1. reaction Hf(NH2)CpCl3* + H* → Hf(NH2)CpCl2* + HCl* on Hf/N-terminated HfN(100): r2SCAN+rVV10//rev-vdW-DF2 (remark: the same calculation in rev-vdW-DF2 missed its lab check; a reactant or product has no intact minimum) activation energy Ea (reference: reactants adsorbed separately) 3.69 eV